Calculations on a Be atom occupying a Zn lattice site (next to 1 S and 3 Te) in ordered Cd₀.₆Zn₀.₄S₀.₈Te₀.₂ in Cm (sublattice concentration 1/6) with PET-OMat-S (machine-learned potential) yield an energy of substitution of -0.2 eV.
Calculations on a Mg atom occupying a Ga lattice site (next to 1 As and 3 P) in Ga₂InPAs₂ in P3m1 (sublattice concentration 1/8) with r2SCAN meta-GGA yield an energy of substitution of 0.0 eV.
Calculations on an As atom occupying a Se lattice site in 2H-WSe₂ (doped at 1 in 16, biaxially strained by +4.5% in the (0001) plane) with MACE-MPA-0+D3(BJ) (machine-learned potential) yield an energy of substitution of 1.0 eV.
Calculations on a Ba atom occupying a Cs lattice site in ordered Cs₀.₂₅Rb₀.₇₅H in Pm-3m (sublattice concentration 1/4) with DFT (PBEsol) yield an energy of substitution of -0.1 eV.
With SevenNet-l3i5 (machine-learned potential), we obtain for a F atom occupying an O lattice site (4-fold site) in HfO₂ in Pbca (sublattice concentration 1/32) an energy of substitution of 0.3 eV.
Calculations on Al substituting for Si in MnP-type NiSi in Pnma (1 in 16) with MACE-MPA-0 (machine-learned potential) yield an energy of substitution of -0.1 eV.
With MACE-MPA-0 (machine-learned potential), we obtain for a Ge atom occupying a Ga lattice site in calcite-type GaBO₃ (sublattice concentration 1/8) an energy of substitution of 1.2 eV.
With PBEsol+D3, we obtain for Sb at a substitutional site in S in P3₁21 (sublattice concentration 1/27) (remark: doubtful: it includes the strain energy of another functional's geometry) an energy of substitution of 0.8 eV.
With DFT (PBEsol), we obtain for a Br atom occupying a S lattice site (site 3 of 5) in Hg₅CdS₅Se in P3m1 (sublattice concentration 1/15) an energy of substitution of -0.2 eV.
Calculations on a Sn atom occupying a Sb lattice site in ordered NaMnAs₀.₅Sb₀.₅ in P4mm (sublattice concentration 1/4) with PET-OMat-S (machine-learned potential) (remark: not the ground state) yield an energy of substitution of 0.5 eV.
With SevenNet-0 (machine-learned potential), we obtain for a Fe atom occupying a Ni lattice site (next to 8 Al) in Al₂Ni₃Mn in P4/mmm (sublattice concentration 1/12) an energy of substitution of 0.3 eV.
Calculations on Cl substituting for S in ThSiS in I4/mmm (1 in 10) with DFT (PBEsol) yield an energy of substitution of 0.5 eV.